First-principles data

Within optB88-vdW, strontium titanium platinum oxide (Sr2TiPtO6) (P4/mcc, #124) is found to have a calculated band gap of 0.00 eV. Within LDA, CuAlSe2 (R3m) is found to have a calculated band gap of 0.00 eV. Measurements on CuAlSe2 (chalcopyrite, I-42d) find a band gap of 2.7 eV (direct).